Compound & Case & Functional & net electric dipole at a pair distance of 1.3 Å [D] & net electric dipole at a pair distance of 1.4 Å [D] & net electric dipole at a pair distance of 1.5 Å [D] & net electric dipole at a pair distance of 1.6 Å [D] & net electric dipole at a pair distance of 1.8 Å [D] & net electric dipole at a pair distance of 2 Å [D] \\
\hline
an isolated pair of neutral Se and Ru atoms & lowest electronic state found, positive if the Ru end is positive & scalar-relativistic r2SCAN & -1.18 & -0.65 & -0.26 & 0.07 & 1.96 & 2.77 \\